- MoP (molybdenum phosphide) (P-6m2), Ni diffusion by exchange with a vacancy, substituting for P, as a complex with a vacant P site: DFT (r2SCAN) Bader atomic charge of nickel in the transition-state configuration -0.42 e, m_Ni at the TS 0 μ_B, relaxation volume at the saddle point -3.3 Å³, d_min(Ni-Mo) at the TS 2.48 Å, d_min(Ni-P) at the TS 3.07 Å
- excess Ni atom in BPSG with B:P:Si = 3:2:14, charge state +2, averaged over the lowest-energy site in each cell: DFT (r2SCAN) (remark: the glass is a bond-switching model) net atomic charge of Ni from Bader analysis 1.40 e, net magnetic moment (spin) 2 μ_B
- bare Ni(111), surface Ni atom (bonded to 9 Ni, and to N of the adsorbate; 0.1 Å above the adsorbate-free surface's top heavy atom) beside the adsorbed product of the step NH3 → NH2* + H* (NH3 dissociates at a bond to H), coverage 1.20 per nm²: r²SCAN on r²SCAN+rVV10 geometries (remark: the product may have lower forms) net Bader charge of the nickel atom in the ground state 0.17 e, net Bader charge of the core-ionized nickel atom, core-hole charge included 0.28 e, ground-state local spin moment of Ni 0.66 μ_B, Ni local magnetic moment (spin part, with core hole) -0.01 μ_B